{"compound": "a-LaSiOxNy (La:Si = 88:12, O:N = 82:18)", "method": "r2SCAN+rVV10", "remark": "a learned potential made the glass", "Cahill–Pohl κ_min at 300 K [W/(m K)]": 0.68, "Cahill minimum lattice thermal conductivity κ_min at high temperature [W/(m K)]": 0.73, "longitudinal speed of sound [km s⁻¹]": 4.34, "transverse sound speed cT [km s⁻¹]": 2.18}
{"compound": "a-Ag6Se7Te87", "method": "r2SCAN+rVV10", "remark": "a learned potential made the glass; its conductivities tend to be high", "Cahill–Pohl κ_min at 300 K [W/(m K)]": 0.24, "Cahill minimum lattice thermal conductivity κ_min at high temperature [W/(m K)]": 0.24, "longitudinal speed of sound [km s⁻¹]": 2.25, "transverse sound speed cT [km s⁻¹]": 1.17}
{"compound": "amorphous Al61Sr25Ti14 oxide", "method": "r2SCAN+rVV10", "remark": "a learned potential made the glass", "Cahill–Pohl κ_min at 300 K [W/(m K)]": 1.1, "Cahill minimum lattice thermal conductivity κ_min at high temperature [W/(m K)]": 1.3, "longitudinal speed of sound [km s⁻¹]": 6.12, "transverse sound speed cT [km s⁻¹]": 3.27}
{"compound": "a-Al0.59Si0.33Sr0.08O1.625", "method": "r2SCAN+rVV10", "remark": "a learned potential made the glass", "Cahill–Pohl κ_min at 300 K [W/(m K)]": 1.2, "Cahill minimum lattice thermal conductivity κ_min at high temperature [W/(m K)]": 1.5, "longitudinal speed of sound [km s⁻¹]": 6.64, "transverse sound speed cT [km s⁻¹]": 3.64}
{"compound": "a-Ge49Sb19Te32", "method": "r2SCAN+rVV10", "remark": "a learned potential made the glass; its conductivities tend to be high", "Cahill–Pohl κ_min at 300 K [W/(m K)]": 0.35, "Cahill minimum lattice thermal conductivity κ_min at high temperature [W/(m K)]": 0.36, "longitudinal speed of sound [km s⁻¹]": 2.93, "transverse sound speed cT [km s⁻¹]": 1.64}
{"compound": "a-Ge7Sb31Se62", "method": "r2SCAN+rVV10", "remark": "a learned potential made the glass; its conductivities tend to be high", "Cahill–Pohl κ_min at 300 K [W/(m K)]": 0.27, "Cahill minimum lattice thermal conductivity κ_min at high temperature [W/(m K)]": 0.27, "longitudinal speed of sound [km s⁻¹]": 2.27, "transverse sound speed cT [km s⁻¹]": 1.24}
{"compound": "a-Ge17Se69Sn14", "method": "r2SCAN+rVV10", "remark": "a learned potential made the glass; its conductivities tend to be high", "Cahill–Pohl κ_min at 300 K [W/(m K)]": 0.26, "Cahill minimum lattice thermal conductivity κ_min at high temperature [W/(m K)]": 0.26, "longitudinal speed of sound [km s⁻¹]": 2.21, "transverse sound speed cT [km s⁻¹]": 1.21}
{"compound": "a-Ge47S32Se21", "method": "r2SCAN+rVV10", "remark": "a learned potential made the glass; its conductivities tend to be high", "Cahill–Pohl κ_min at 300 K [W/(m K)]": 0.40, "Cahill minimum lattice thermal conductivity κ_min at high temperature [W/(m K)]": 0.41, "longitudinal speed of sound [km s⁻¹]": 2.97, "transverse sound speed cT [km s⁻¹]": 1.67}
{"compound": "a-Ta0.58Ga0.42O2.08", "method": "r2SCAN+rVV10", "remark": "a learned potential made the glass", "Cahill–Pohl κ_min at 300 K [W/(m K)]": 0.81, "Cahill minimum lattice thermal conductivity κ_min at high temperature [W/(m K)]": 0.88, "longitudinal speed of sound [km s⁻¹]": 4.25, "transverse sound speed cT [km s⁻¹]": 2.34}
{"compound": "a-Sb48Se17Te35", "method": "r2SCAN+rVV10", "remark": "a learned potential made the glass; its conductivities tend to be high", "Cahill–Pohl κ_min at 300 K [W/(m K)]": 0.24, "Cahill minimum lattice thermal conductivity κ_min at high temperature [W/(m K)]": 0.25, "longitudinal speed of sound [km s⁻¹]": 2.22, "transverse sound speed cT [km s⁻¹]": 1.21}
{"compound": "a-As15S26Se26Te33", "method": "r2SCAN+rVV10", "remark": "a learned potential made the glass; its conductivities tend to be high", "Cahill–Pohl κ_min at 300 K [W/(m K)]": 0.25, "Cahill minimum lattice thermal conductivity κ_min at high temperature [W/(m K)]": 0.26, "longitudinal speed of sound [km s⁻¹]": 2.19, "transverse sound speed cT [km s⁻¹]": 1.17}
{"compound": "amorphous Sb35As20Sn15Se30", "method": "r2SCAN+rVV10", "remark": "a learned potential made the glass; its conductivities tend to be high", "Cahill–Pohl κ_min at 300 K [W/(m K)]": 0.31, "Cahill minimum lattice thermal conductivity κ_min at high temperature [W/(m K)]": 0.32, "longitudinal speed of sound [km s⁻¹]": 2.59, "transverse sound speed cT [km s⁻¹]": 1.40}
{"compound": "amorphous Ti68Nb18Al14 oxide", "method": "r2SCAN+rVV10", "remark": "a learned potential made the glass", "Cahill–Pohl κ_min at 300 K [W/(m K)]": 1.2, "Cahill minimum lattice thermal conductivity κ_min at high temperature [W/(m K)]": 1.4, "longitudinal speed of sound [km s⁻¹]": 6.27, "transverse sound speed cT [km s⁻¹]": 3.29}
{"compound": "amorphous P11Se89", "method": "r2SCAN+rVV10", "remark": "a learned potential made the glass; its conductivities tend to be high", "Cahill–Pohl κ_min at 300 K [W/(m K)]": 0.24, "Cahill minimum lattice thermal conductivity κ_min at high temperature [W/(m K)]": 0.24, "longitudinal speed of sound [km s⁻¹]": 2.06, "transverse sound speed cT [km s⁻¹]": 1.10}
{"compound": "amorphous Si75Al25 oxynitride with 20% N", "method": "r2SCAN+rVV10", "remark": "a learned potential made the glass", "Cahill–Pohl κ_min at 300 K [W/(m K)]": 1.2, "Cahill minimum lattice thermal conductivity κ_min at high temperature [W/(m K)]": 1.5, "longitudinal speed of sound [km s⁻¹]": 6.84, "transverse sound speed cT [km s⁻¹]": 4.02}
{"compound": "a-Si0.59Ca0.18P0.17Al0.06O1.875", "method": "r2SCAN+rVV10", "remark": "a learned potential made the glass", "Cahill–Pohl κ_min at 300 K [W/(m K)]": 0.97, "Cahill minimum lattice thermal conductivity κ_min at high temperature [W/(m K)]": 1.1, "longitudinal speed of sound [km s⁻¹]": 5.30, "transverse sound speed cT [km s⁻¹]": 3.07}